crystal	case	theory	remark	¹⁷O quadrupole coupling constant (C_Q) [MHz]	quadrupole asymmetry parameter η
amorphous phase of InGaZnO4 (270 K/ps quench)	O atom (bonded to 2 In and 1 Ga; 3.69 Å from the defect) at an O vacancy holding two H (charge +2; as one H on metal and a hydroxyl; the missing O was bonded to 2 In and 1 Ga; nearest metals Ga at 1.8 Å, In at 2.4 Å, Zn at 2.9 Å, In at 3.0 Å and In at 3.7 Å)	r²SCAN	such values missed their lab check; a learned potential made the glass	5.62	0.32